Computed values

Compound; Symmetry; Functional; Remark; ΔH_mix relative to Ca5MgS6 (C2/m) and Ca5MgTe6 (C2/m) [meV atom⁻¹]
Ca5MgTe4S2; C2/m; HSE06 hybrid DFT; doubtful: it includes the strain energy of another functional's geometry; 50.39